Calculations on an isolated Co⁰–Sn⁰ atom pair (most stable electronic state found, E = 0 for the dissociated atoms) with scalar-relativistic LDA (remark: not checked against measurements) yield a V(r = 0.7 Å) of 621.7 eV, a V(r = 0.8 Å) of 378.5 eV, a V(r = 0.9 Å) of 238.8 eV, a V(r = 1 Å) of 151.6 eV, a V(r = 1.1 Å) of 95.37 eV and a V(r = 1.2 Å) of 59.09 eV.